We ran PBEsol on InAgB2C2 (P-3m1) (on the lattice of LiAgB2C2) and found that its average distance from each atom to its closest neighbor is 1.906 Å and its avg. NN distance at the In site (12 neighbors) is 2.619 Å. We ran PBEsol on ZrTaCN (P4/mmm) (-0.8% [001] uniaxial strain) and found that its volume is 11.3 Å3/atom. When VMnAs (P4/nmm) is calculated with MS2, the magnetic moment per atom is 0.99 μB/atom. We ran PBE on NaTl-type lithium aluminide (under uniaxial strain of +3% in the [001] direction, other dimensions fixed) (remark: without LO-TO splitting) and found that its highest Γ-point phonon frequency is 348 cm⁻¹.